Calculated properties

r²SCAN predicts that the (10-14) surface of Mg2CdS3 (P-3m1) has an ionization energy of 5.59 eV.

r²SCAN gives LiMg2AlO4 (Cmmm, orthorhombic) a bulk modulus of 164 GPa.

r²SCAN predicts that Ni6B5 (Cmcm, orthorhombic) has a formation energy of -0.23 eV/atom.

r2SCAN+rVV10 predicts that EuMg3(BF4)8 (C2/m, monoclinic) (remark: the magnetic order is undecided) has a net magnetic moment of 0.16 μB/atom.

r²SCAN gives the (103) surface of ZrVZn4 (P4/mmm) a work function of 4.36 eV.

G₀W₀@r2SCAN (with r2SCAN's spin-orbit coupling added) gives AgHfIrS4 (Imma, orthorhombic) a calculated least direct gap by G0W0 with spin-orbit coupling of 1.32 eV and a calculated excess of the least direct gap over the band gap by G0W0 with spin-orbit coupling of 0.00 eV.

HSE06+D3 gives Rb2S (P63/mmc) a calculated band gap of 3.00 eV.

r²SCAN gives GaAlO3 (Pna21, orthorhombic) a binding energy of a hydrogen-like donor of 35.7 meV, an orbital radius of a hydrogen-like donor of 15.3 Å and a static permittivity that screens a point charge of 13.1.